lanthanum dititanate, (110) film, approximately 12 Å thick, indexed in the ordered unit cell, with Se on the outermost O sites | DFT (PBEsol) | IP 6.22 eV
GaVO4 (Cmcm), (110) surface, 13.8 Å film | DFT (r2SCAN) | IP 4.42 eV
ordered GaP0.6Sb0.4 (010) (Imm2, no. 44), 10.1 Å thick | DFT (PBEsol) | IP 4.64 eV
ordered InSe0.5S0.5 (P63mc, no. 186), sheet, 4-layer stack | DFT-LDA | IP 5.65 eV